First-principles data

DFT (LDA) predicts that TaSnSSe3 in P3m1 has a density of states within about 0.4 eV of the Fermi energy of 0.358 states/eV per atom. DFT-r2SCAN gives Al2PbGaPt12 in No. 139 a density of states within about 0.4 eV of the Fermi energy of 0.528 states/eV per atom and a mixing energy relative to Pt6PbAl and Pt6GaAl in the P4/mmm structure of 13.57 meV per atom. r2SCAN+SOC gives Sc4AsBi3 in Cmmm a density of states within about 0.4 eV of the Fermi energy of 0.229 states/eV per atom. DFT-r2SCAN predicts that a C-for-N substitution (site 2 of 2) in ZnSc4N3 in No. 194 (16.7% C doping) has a density of states within about 0.4 eV of the Fermi energy of 0.368 states/eV per atom. DFT-HSE06 gives Co2CuFeLa4Ge8 in No. 8 a density of states within about 0.4 eV of the Fermi energy of 0.304 states/eV per atom. DFT (LDA) predicts that an Ag-for-Mn substitution in Ni3MnS4 in No. 215 (1 out of 4) has a density of states within about 0.4 eV of the Fermi energy of 0.798 states/eV per atom, a degree of spin polarisation around EF of 0.39 %, a net spin magnetic moment per cell of 1.407 μB and a largest on-site spin moment of 0.127 μB. r2SCAN+rVV10 gives a neutral Al-site vacancy (site 2 of 2) in Al3MnV12 in No. 47 (supercell of 32 atoms) a density of states within about 0.4 eV of the Fermi energy of 1.132 states/eV per atom. DFT-r2SCAN predicts that an Au-for-Zn substitution in GaZnY in No. 186 (1 out of 8) has a density of states within about 0.4 eV of the Fermi energy of 0.257 states/eV per atom. optB88-vdW predicts that Lu3TlC in Pm-3m has a density of states within about 0.4 eV of the Fermi energy of 0.262 states/eV per atom. DFT-PBEsol gives La4PdAg3 in P4/mmm a density of states within about 0.4 eV of the Fermi energy of 1.018 states/eV per atom. DFT-PBEsol gives an Ag-for-Zn substitution in ZnRhCa in No. 12 (1 out of 12) (remark: doubtful: it relaxed to a cell whose proportions differ from the given one's by over 8%) a density of states within about 0.4 eV of the Fermi energy of 0.583 states/eV per atom. vdW-DF3-opt2 gives N substituting for O in NiTeO in P4/nmm (25% N) a density of states within about 0.4 eV of the Fermi energy of 0.690 states/eV per atom.